DFT results

r2SCAN+rVV10 on r2SCAN geometries predicts that one Ti interstitial in porous carbon-doped oxide (SiCOH) with a methyl-to-Si ratio of 2/3 (q = +2, midgap Fermi level, mean over the most stable site in each supercell) (remark: not checked against measurements; the glass is a bond-switching model) has a solution energy with respect to elemental bulk Ti of 2.18 eV and a solution energy relative to a free titanium atom of -2.70 eV.

RPBE predicts that RuSi (No. 221) (under (001)[100] shear, all other stress components relaxed) (remark: past the first instability in r2SCAN) has a Cauchy shear stress τ under 14% shear deformation of 12.2 GPa, a Cauchy shear stress τ under 17.5% shear deformation of 15.4 GPa, a Cauchy shear stress τ under 21% shear deformation of 18.0 GPa, a Cauchy shear stress τ under 24.5% shear deformation of 20.1 GPa, a Cauchy shear stress τ under 28% shear deformation of 21.6 GPa and a Cauchy shear stress τ under 31.5% shear deformation of 22.0 GPa.

r2SCAN on HSE06 geometries gives a complex of Hf-site Ga and Zr-site Y in ordered Hf₀.₅Zr₀.₅O₂ (No. 7) (polar orthorhombic phase, Hf and Zr in alternate (001) planes, charge -1, spin 1/2, about C1 symmetry, nucleus: Hf with 7 O at 2.03 to 2.28 Å, 4.58 Å from the atom with the most spin) (remark: this charge is never the stable one; the isotropic part lacks core polarization) an A_iso(¹⁷⁷Hf) of 3.95 MHz and a ¹⁷⁷Hf dipolar HFC A_dip (A∥ = A_iso + 2A_dip) of 1.22 MHz.

PBEsol gives isolated W_ad on Ta(110) (biaxial tension, ε = 1.5%) (remark: not checked against measurements) a lowest-barrier direction's hop activation energy of 0.858 eV.

rev-vdW-DF2//r2SCAN+rVV10 predicts that the removal of one surface atom as TaF5(g) on initially clean cubic TaN(100) after adsorption of 7.8 F atoms per nm² (0.77 nm² supercell) (remark: not checked against measurements; an upper bound; r2SCAN+rVV10's magnetism here may be an artefact; the starting surface has a lower form) has a ΔE_removal at the most favorable site found, with any ligands drawn from the surface of 4.07 eV.

HSE06 on r2SCAN+rVV10 geometries gives α-In₂Se₃-type GaInSe₂Te monolayer, atomic planes Se/Ga/Te/In/Se from bottom to top (relaxed from polar initial positions, fourfold metal on the lower side, sixfold on the upper) (remark: not checked against measurements; rough, as the gap is nearly or fully closed; another form is lower than the polar one) a calculated band gap E_g of 0.03 eV.

r2SCAN predicts that O diffusion along the coincidence-site-lattice interface between Ir(111) and N-terminated WC-structured TaN(0001) (lattices matched 16:13 by surface cells, in-plane rotation 13.9°, TaN lattice strained to fit by 2.7% and 2.7%) (remark: this method missed its lab check; an idealized interface; metastable, as the host can rebuild around the defect; some host atoms leave their sites in the lowest form) has a Q along [1̄01] (formation + migration) of 1.67 eV, a Q along [12̄1] (formation + migration) of 1.67 eV, an activation energy difference relative to bulk diffusion, along the easiest direction of -1.19 eV and a minimum Q_gb plus segregation energy, relative to lattice diffusion of -3.46 eV.

r2SCAN+rVV10 + harmonic transition-state theory on rescaled r2SCAN geometries and vibrations predicts that diffusion of interstitial P in NiSi (No. 62) (P on the Si site with that Si atom displaced, slowest direction, along [001]) (remark: not checked against measurements; the lowest interstitial has a host atom off its site, which may take a high barrier to reach; in the undisturbed crystal it would dissolve less, bind to vacancies much more strongly and perhaps move faster; one saddle of the network is mostly a move of host atoms, with an assumed prefactor; most of the impurity would be trapped at vacancies, so a measured diffusivity would be lower; reaching this path from the most stable site may cost more) has a log10 of the diffusion coefficient in m²/s at 100 °C of -32.0, a log10 of the diffusion coefficient in m²/s at 400 °C of -20.6, a log10 of the diffusion coefficient in m²/s at 800 °C of -15.5, an activation energy for diffusion from the Arrhenius slope at 400 °C of 1.88 eV and a log10 of the diffusion pre-exponential factor D_0 (m²/s) at 400 °C of -6.6.

r2SCAN gives W on La's site in rhombohedral LaAlO3 (R-3c) a distance between W and its nearest neighbor O in the +3 charge state of 1.74 angstrom, an off-centre displacement of the W atom at charge +3 of 0.64 angstrom, a distance between W and its nearest neighbor O in the +1 charge state of 1.99 angstrom, an off-centre displacement of the W atom at charge +1 of 0.87 angstrom, a distance between W and its nearest neighbor O in the 0 charge state of 2.04 angstrom and an off-centre displacement of the W atom at charge 0 of 0.92 angstrom.

r2SCAN+rVV10 gives a neutral Te atom on Si's site in clean Si(001)-2×1, with its top layer of Ge (2.36 nm² cell) an average Te–host bond length for Te in the second atomic layer of 2.67 angstrom, a mean host–Te bond length for substitutional Te in the third atomic layer between the dimer rows of 2.67 angstrom, an average Te–host bond length, fourth atomic layer, between dimer rows of 2.66 angstrom, a d_avg of the Te–host bonds with Te in atomic layer 6 of 2.63 angstrom and a mean host–Te bond length for substitutional Te in the ninth atomic layer of 2.65 angstrom.

HSE06 on r2SCAN+rVV10 geometries gives zinc blende Zn₀.₆₇Mg₀.₃₃O with Se on 8.33% of the anion sites (zero external stress, random alloy modelled by one Zn₃₂Mg₁₆O₄₄Se₄ SQS) (remark: not checked against measurements) a ΔE_v relative to wurtzite (anion alignment) of 0.68 eV and a ΔCBM vs. wurtzite, anion alignment of -0.14 eV.

r2SCAN gives heavily Te-doped GaAlAs₂ (P-4m2) with 3.12% substitution on the As sublattice (6.8×10²⁰ cm⁻³) (ordered alloy, periodic array of neutral dopants, at the undoped r2SCAN lattice, site symmetry mm2) (remark: not checked against measurements) an average Te nearest-neighbor distance of 2.683 angstrom, a shortest bond length around Te of 2.666 angstrom, a longest bond length around Te of 2.699 angstrom, a deviation of the tellurium position from the ideal site of 0.01 angstrom and a mean bond distance between the atom to be replaced and its first neighbours in the perfect host crystal of 2.457 angstrom.

HSE06 predicts that a complex of Mg-site B and Mg-site Li in MgO (global-minimum configuration found for each charge state) (remark: not checked against measurements) has an Ω_rel for q = -1 with E_F at the valence-band maximum of 1.3 Å^3 and a relaxation volume for q = -1, E_F at the CBM of -9.0 Å^3.

PBEsol gives Ca-site co-substituted CaTiO₃ perovskite (1 La + 1 Na, 8-f.u. cell) (0 K clamped monodomain response, lowest-energy atomic arrangement found, zero-stress geometry in Pm, axes a_pc ≤ b_pc ≤ c_pc) (remark: the same calculation in r2SCAN+rVV10 missed its lab check; the perovskite cell's tilts and polarity may come from its cation order; the cell is polar, so this may be a frozen ferroelectric's response; r2SCAN+rVV10 overestimates undoped CaTiO3's permittivity) an effective k value along a over ±1 MV/cm of 168, a ΔP_a at E = 1 MV/cm of 14.77 μC/cm2 and a volumetric energy density on charging to 1 MV cm⁻¹ along a of 5.69 J/cm³.

r2SCAN on HSE06 geometries gives a complex of As-site N and Ga-site Si in GaAs (charge 0, spin 1/2, about Cs symmetry, nucleus: Ga with 4 As at 2.45 to 2.48 Å, 6.7 Å from the atom with the most spin, mean of 2 alike) (remark: this charge is never the stable one; probably depends on the cell's size) a Voronoi spin population of the atom of 0.012 electrons.

r2SCAN gives RuO₂ (No. 136) (rutile-type, (010)[001] shear, all other stress components relaxed) (remark: run without spin, though a magnetic state lies lower at the highest stress) an E_strain at shear strain γ = 1.4% of 0.8 meV/atom, an E_strain at shear strain γ = 3.5% of 4.9 meV/atom, an E_strain at shear strain γ = 7% of 19.5 meV/atom, an E_strain at shear strain γ = 10.5% of 43.8 meV/atom, an E_strain at shear strain γ = 14% of 77.4 meV/atom and an E_strain at shear strain γ = 17.5% of 120.1 meV/atom.

r2SCAN ΔSCF on r2SCAN+rVV10 geometries gives a C atom (in C4H12N2Zr; bonded to 3 H and N; one of 4 alike) of the adsorbed product of the step O-H* + O-Zr(NMe2)3* → (O)2Zr(NMe2)2* + HNMe2 (earlier: Zr(NMe2)4 binds at O-H and loses NMe2 as HNMe2) on hydroxylated (0001) slab of hexagonal La₂O₃ (OH coverage: 10.0 nm⁻²) (coverage 0.83 × 10¹⁴ cm⁻²) (remark: not checked against measurements; one of several forms of this termination; the surface is metastable, as it has a lower form; the product may have lower forms) an initial-state part of the C 1s shift (relative to C bonded to 3 H and N in gaseous Zr(NMe2)4, a mean over 8 such atoms) of -0.85 eV.

r2SCAN on HSE06 geometries predicts that a complex of O-site C and Al-site Ge in alpha-Al₂O₃ (spin-1/2 center with charge 0 and roughly C1 symmetry) has a spin population summed over all Al atoms of 0.07 electrons, a spin population summed over all C atoms of 0.74 electrons, a spin population summed over all Ge atoms of 0.01 electrons and a spin population summed over all O atoms of 0.18 electrons.

PBEsol predicts that P substituting for Cu at the coincidence interface of Al-terminated θ-CuAl2(001) with Ti(0001) (one solute atom per 1.08 nm², with Ti strained 0.1% and -3.6% to fit a 3:15 surface-cell match at 15° rotation) (remark: not checked against measurements; an idealized interface, with no sites tried inside the Ti; the partner has distorted; the interface was relaxed in a higher electronic state; the solute relaxes over 1 Å off that site) has an energy of the solute at its most stable segregation site minus that on a substitutional site in bulk CuAl₂ of -1.75 eV.

optB86b-vdW on r2SCAN geometries predicts that an interstitial Ir atom in MoSi₂ (No. 139) (remark: not checked against measurements; may not be converged with the cell's size) has an Ir defect formation energy (reference: elemental bulk Ir) of 4.09 eV.

r2SCAN on r2SCAN+rVV10 geometries gives a surface Pd atom (bonded to 9 Pd, and to O of the adsorbate; 0.1 Å above the adsorbate-free surface's top heavy atom) beside intact adsorbed MeOH on Pd(111) (clean surface) (coverage 0.95 × 10¹⁴ cm⁻²) a Pd Bader charge (ground state) of 0.11 e and a Q_Bader of Pd (final state, incl. core-hole charge) of 0.26 e.

r2SCAN gives an O atom (bonded to 1 In, 1 Ga and 1 Zn; to 1 In, 2 Ga and 1 Zn without the defect; 2.79 Å from the defect) at interstitial H (charge -1; as a hydroxyl; nearest metals Ga at 2.4 Å, Ga at 2.6 Å, Ga at 2.6 Å, Zn at 2.7 Å and Zn at 2.8 Å) in amorphous In-Ga-Zn oxide (In:Ga:Zn = 1:1:4) (remark: not checked against measurements; a learned potential made the glass; it may ionize in a larger cell; metals trap two of the electrons, and in HSE06 such forms are almost never as stable as charge +1; includes a lasting rearrangement of the glass; without the cell's charged background, about 0.2 eV higher per unit of positive charge; with the core hole its sign may differ) an initial-state ΔBE(O 1s) vs. the O mean in the defect-free film of -0.48 eV and an initial-state O 1s core-level shift (CLS) from the same atom's binding energy in the pristine structure of -0.74 eV.

HSE06 predicts that a Ga dangling bond back-bonded to three N atoms near the interface of SiO₂ on the polar faces of GaN (0.7 Å into the GaN from interface 1, the Ga face, (0001), of GaN against SiO2, total charge 0, reaction: Ga• + HF → Ga-F + H) (remark: one path at one site in one model; not checked against measurements) has an asymptotic reaction energy (separated reactants to separated products) of 0.74 eV.

r2SCAN+rVV10 predicts that wz-GaN:Ca,Nb with 33.3% Ca and 16.7% Nb as percentages of all cation sites (zero stress, single Ga₂₄Ca₁₆Nb₈N₄₈ SQS, homogeneous polarization switching via the nonpolar h-BN-like phase) has a saddle-point volume per cation site of 26.41 Å^3, a c/a ratio at the transition state of 1.237 and a calculated band gap E_g (at the transition state) of 1.39 eV.

r2SCAN+rVV10 gives tetragonal (P42/nmc) ZrO₂ co-doped with 3.12 at.% Si and 3.12 at.% Sn (cation basis) (zero external stress, random alloy modelled by one Zr₃₀SiSnO₆₄ SQS) (remark: this method missed its lab check) an energy relative to the polar o-phase (Pca2_1) of -19.1 meV per formula unit.

r2SCAN+rVV10 predicts that a lone zinc adatom on monolayer WS₂ has a nearest S neighbor distance in the transition-state geometry of the most favorable hop of 3.38 angstrom, an adatom height at the transition state of the easiest hop, relative to the clean surface's outermost atom of 2.97 angstrom, a Bader charge at the saddle point of the lowest-barrier hop of 0.06 e and an absolute value of the Hirshfeld-projected spin moment on the adatom, easiest-hop TS of 0.00 μ_B.

r2SCAN on HSE06 geometries gives Zr on Al's site next to a vacancy of N in wurtzite AlN (P63mc) (charge 0, spin 1, about Cs symmetry, nucleus: N with 4 Al at 1.87 to 1.91 Å, 3.56 Å from the atom with the most spin, mean of 2 alike) (remark: in a test radical the isotropic part was over 25% off the all-electron value) an a_iso(¹⁴N) of 10.0 MHz and an axial part b of the ¹⁴N hyperfine interaction (A∥ = a_iso + 2b) of 1.46 MHz.

r2SCAN gives an O atom (bonded to 2 In, 1 Ga and 1 Zn; 3.07 Å from the defect) at interstitial H (charge -1; as H on metal; nearest metals In at 1.8 Å, Zn at 1.9 Å, Ga at 2.3 Å, In at 2.6 Å and In at 3.5 Å) in In-Ga-Zn oxide (amorphous, 2:3:1 metal atomic ratio) (remark: such values missed their lab check; a learned potential made the glass; usually not the lowest form at this charge; includes a lasting rearrangement of the glass) a ¹⁷O quadrupole coupling constant (C_Q) of 2.96 MHz and an electric-field-gradient (EFG) asymmetry η of 0.78.

PBEsol + non-self-consistent spin-orbit coupling on rescaled r2SCAN geometries predicts that a free-standing 1.13 nm thick (11-20) film of MoP (P-6m2) (7 atomic layers, with 5.6 F atoms/nm² adsorbed in an ordered layer on the top face, 300 K, current along [1-100]) (remark: not checked against measurements; functionals differ widely on its moments) has a G_ball/W of 3.09 G₀/nm, a ballistic conductance per unit cross-sectional area of 0.213 ×10¹⁵ S/m², a ballistic conductance per area normalized to the bulk value of 0.344, a conductivity ratio σ/σ_bulk assuming equal, constant relaxation times of 0.0879 and a ballistic conductance normalised by that of the bare film for the same transport direction of 0.906.

harmonic transition-state theory on optB88-vdW//rev-vdW-DF2 predicts that the reaction MoCp2Cl2* + H* → MoCp2Cl* + HCl* on Mo(110) precovered with 11.4 H per nm² (1.75 nm² cell) (remark: the same calculation in rev-vdW-DF2 missed its lab check on clean surfaces' barriers; an adsorbed state may be short-lived; a lower path, on which other bonds change too, may exist; only an estimate, as no saddle converged; may be too fast, as any rise to the separated fragments isn't counted) has a log10 of the forward rate coefficient in s⁻¹ per surface site at 200 °C, for unit coverages of the reactants of -20.4, a log10 of the forward rate coefficient in s⁻¹ per surface site at 300 °C, for unit coverages of the reactants of -14.5 and a log10 of the forward rate coefficient in s⁻¹ per surface site at 400 °C, for unit coverages of the reactants of -10.4.

ωB97M-V/SMD//B3LYP-D4 gives the second intermediate in the aqueous oxidation of the Si-Ge bond of Si(OH)3-Ge(GeH3)3 (a cluster model of SiGe) by peracetic acid (3 further explicit waters, etchant at 1 mol/L, multistep oxidation; at this point: adduct) a Si-Ge Wiberg bond order (bond to the leaving group) of 0.81, an IAO-derived charge of the silicon center of 1.57 e and a charge of the departing Ge atom in the intrinsic atomic orbital basis of -0.23 e.

rev-vdW-DF2 gives the loss of one H atom from adsorbed CH₂CHO to the Pt(111) surface, leaving CH₂CO* and H* (remark: not checked against measurements) a reaction energy E_rxn, non-interacting separate adsorbates of -0.66 eV.